Q: What does r2SCAN on r2SCAN+rVV10 geometries give for a surface O atom (bonded to 2 Cu, and to Si of the adsorbate; 0.1 Å above the adsorbate-free surface's top heavy atom) beside reacted Si2H6 (split into SiH3 (on Cu and O) and SiH3 (on Cu)) on clean (111) surface of Cu2O (adsorbate coverage of 0.81 per nm²) (remark: another termination may be more stable; the surface is metastable, as it has a lower form; includes a rearrangement of the slab; other products may be lower)?
A: The initial-state Bader charge of O (no core hole) is -1.43 e and the QTAIM charge of O in the presence of the core hole, including the hole's charge is -0.89 e.

Q: What does GGA-PBEsol give for the band of the antisymmetric O-H stretch of hydrogen-bonded OH2 bonded to La (one mode per cell) at the reacting site before the step La-O-H* + HfCl4 → La-O-HfCl3* + HCl (earlier: LaCp3 binds at O-H and loses Cp as CpH, then H2O replaces the grafted group's Cp with OH, releasing CpH (twice)) on OH-terminated α-cristobalite SiO2(101) with 4.9 single Si-OH groups per nm² (slab model with a cell area of 1.6 nm²) (remark: such values missed their lab check in r2SCAN+rVV10; other bonds also changed, which the equation doesn't show)?
A: The harmonic frequency is 3473 1/cm.

Q: What does r²SCAN give for Sn at a substitutional site neighboring O at a substitutional site in carbon (Fd-3m, No. 227) (most stable geometry for each charge state)?
A: The lowest eigenvalue of the elastic dipole tensor in charge state 0 (positive for lattice expansion) is 24.7 eV, the intermediate eigenvalue of the elastic dipole tensor in charge state 0 (positive for lattice expansion) is 49.5 eV and the highest principal component of the elastic dipole tensor, P_max (charge state 0, positive for expansion of the host) is 80.8 eV.

Q: What does RPBE ΔSCF on r2SCAN+rVV10 geometries give for an I atom (in I3Ti; bonded to Ti, and to Co of the surface) of reacted TiI4 (split into I3Ti (on Co and Si) and I (on Co and Si)) on pristine CoSi2(111) terminated by a complete Si–Co–Si triple layer (adsorbate coverage of 0.91 per nm²) (remark: not checked against measurements; other products may be lower)?
A: The core-level I 3d5/2 binding-energy shift (relative to I bonded to Ti in gaseous titanium tetraiodide, after adding the adsorbate-free surface's work function) is -1.33 eV.